Simulation summary

| formula | case | method | remark | result |
|---|---|---|---|---|
| Cl/PtSi(011), Si-terminated, axes b < a < c | in-plane cell area 1.58 nm² | r2SCAN+rVV10//rev-vdW-DF2 | not checked against measurements; the surface itself rearranges | average formation energy per adsorbate at a coverage of 10.1 nm⁻², relative to gas-phase Cl2 -1.93 eV |
| adlayer of Me-amd on Ni/Si-terminated NiSi(010) (axes b < a < c) | 1.16 nm² cell, Me-amd: N,N'-dimethylacetamidinate | RPBE//rev-vdW-DF2 | not checked against measurements; at best metastable in rev-vdW-DF2; a forced packing, past saturation | integral formation energy per adsorbate at 4.3 nm⁻² coverage, vs. CH4(g), NH3(g) and H2(g) 6.35 eV |
| an adlayer of HCOO on Ru(10-15) | 1.35 nm² cell | optB88-vdW//rev-vdW-DF2 | lies above a mixture of thinner and denser layers in rev-vdW-DF2 | integral formation energy per adsorbate at 8.1 nm⁻² coverage, vs. H2O(g), CH4(g) and H2(g) 0.68 eV |
| SiH(ads) on Ni(111) | in-plane cell area 0.85 nm² | rev-vdW-DF2 | not checked against measurements; the surface itself rearranges | average formation energy per adsorbate at a coverage of 14.2 nm⁻², relative to gas-phase SiH4 and H2 -0.92 eV |
| an adlayer of SiH3 on Si-terminated C49-TiSi2(021) (axes a < c < b) | 1.36 nm² cell | r2SCAN+rVV10//rev-vdW-DF2 | not checked against measurements | average formation energy per adsorbate at a coverage of 0.7 nm⁻², relative to gas-phase SiH4 and H2 -1.04 eV; average formation energy per adsorbate at a coverage of 3.7 nm⁻², relative to gas-phase SiH4 and H2 -0.79 eV; average formation energy per adsorbate at a coverage of 5.2 nm⁻², relative to gas-phase SiH4 and H2 -0.70 eV; average formation energy per adsorbate at a coverage of 8.8 nm⁻², relative to gas-phase SiH4 and H2 -0.24 eV; average formation energy per adsorbate at a coverage of 9.6 nm⁻², relative to gas-phase SiH4 and H2 -0.12 eV |
| an adlayer of atomic H on Co/Si-terminated CoSi2(110) | 1.21 nm² cell | r2SCAN+rVV10//rev-vdW-DF2 | not checked against measurements | average formation energy per adsorbate at a coverage of 0.8 nm⁻², relative to gas-phase H2 -0.41 eV; average formation energy per adsorbate at a coverage of 4.9 nm⁻², relative to gas-phase H2 -0.46 eV; average formation energy per adsorbate at a coverage of 7.4 nm⁻², relative to gas-phase H2 -0.45 eV; average formation energy per adsorbate at a coverage of 9.9 nm⁻², relative to gas-phase H2 -0.46 eV; average formation energy per adsorbate at a coverage of 12.4 nm⁻², relative to gas-phase H2 -0.44 eV; average formation energy per adsorbate at a coverage of 14.8 nm⁻², relative to gas-phase H2 -0.39 eV |
| CH3CH(CH3)O-covered Al-terminated γ-TiAl(110) | in-plane cell area 1.37 nm² | rev-vdW-DF2 | not checked against measurements; the surface itself rearranges | integral formation energy per adsorbate at 5.1 nm⁻² coverage, vs. CH4(g), H2O(g) and H2(g) 0.98 eV; integral formation energy per adsorbate at 5.8 nm⁻² coverage, vs. CH4(g), H2O(g) and H2(g) 1.24 eV |
| an adlayer of CN on Mo(110) | 1.12 nm² cell | rev-vdW-DF2 | - | integral formation energy per adsorbate at 6.2 nm⁻² coverage, vs. CH4(g), NH3(g) and H2(g) 0.73 eV; integral formation energy per adsorbate at 7.1 nm⁻² coverage, vs. CH4(g), NH3(g) and H2(g) 0.79 eV |
| adsorbed CH3C on the N/Ti-terminated (100) surface of TiN | in-plane cell area 1.07 nm² | rev-vdW-DF2 | not checked against measurements | average formation energy per adsorbate at a coverage of 0.9 nm⁻², relative to gas-phase CH4 and H2 2.96 eV; average formation energy per adsorbate at a coverage of 1.9 nm⁻², relative to gas-phase CH4 and H2 2.96 eV; average formation energy per adsorbate at a coverage of 3.7 nm⁻², relative to gas-phase CH4 and H2 2.94 eV; average formation energy per adsorbate at a coverage of 4.7 nm⁻², relative to gas-phase CH4 and H2 2.97 eV; average formation energy per adsorbate at a coverage of 5.6 nm⁻², relative to gas-phase CH4 and H2 2.97 eV; average formation energy per adsorbate at a coverage of 6.5 nm⁻², relative to gas-phase CH4 and H2 3.02 eV |
| adlayer of MoCp on Si-terminated Mo3Si(110) | in-plane cell area 2.03 nm² | r2SCAN+rVV10//rev-vdW-DF2 | not checked against measurements | adsorbate formation energy averaged over the layer, 3.9 nm⁻², with chemical potentials set by Mo(s), CH4(g) and H2(g) 5.61 eV |
| Al-terminated RuAl(100) with additional Al adatoms on top | in-plane cell area 1.07 nm² | r2SCAN+rVV10//rev-vdW-DF2 | not checked against measurements; lies above a mixture of thinner and denser layers in rev-vdW-DF2 | average formation energy per adsorbed species at 3.7 per square nanometre, referred to solid aluminum 0.26 eV; average formation energy per adsorbed species at 5.6 per square nanometre, referred to solid aluminum 0.20 eV; average formation energy per adsorbed species at 7.4 per square nanometre, referred to solid aluminum 0.13 eV; average formation energy per adsorbed species at 9.3 per square nanometre, referred to solid aluminum 0.14 eV; average formation energy per adsorbed species at 11.2 per square nanometre, referred to solid aluminum 0.11 eV |
| adsorbed CN on the Al/Sc-terminated (111) surface of Al3Sc | in-plane cell area 1.16 nm² | rev-vdW-DF2 | not checked against measurements; lies above a mixture of thinner and denser layers in rev-vdW-DF2 | integral formation energy per adsorbate at 3.4 nm⁻² coverage, vs. CH4(g), NH3(g) and H2(g) 2.11 eV |
| an adlayer of NH on Al-terminated θ-CuAl2(001) | 1.46 nm² cell | rev-vdW-DF2 | not checked against measurements; the surface itself rearranges; lies above a mixture of thinner and denser layers in rev-vdW-DF2 | average formation energy per adsorbate at a coverage of 6.8 nm⁻², relative to gas-phase NH3 and H2 -1.31 eV |
| an adlayer of SiF on Si-terminated NbSi2(10-12) | 1.53 nm² cell | rev-vdW-DF2 | not checked against measurements; the surface itself rearranges | integral formation energy per adsorbate at 5.9 nm⁻² coverage, vs. HF(g), SiH4(g) and H2(g) -1.69 eV |
| TiSi(210) slab (bulk axes b < c < a) with a layer of Ti adatoms on its Si-terminated surface | in-plane cell area 0.97 nm² | RPBE//rev-vdW-DF2 | not checked against measurements | average formation energy per adsorbed species at 1.0 per square nanometre, referred to solid titanium 1.08 eV; average formation energy per adsorbed species at 16.4 per square nanometre, referred to solid titanium 0.28 eV |
| an adlayer of MeCp on Ir(111) | 1.03 nm² cell | rev-vdW-DF2 | not checked against measurements; a forced packing, past saturation | average formation energy per adsorbate at a coverage of 3.9 nm⁻², relative to gas-phase CH4 and H2 5.40 eV |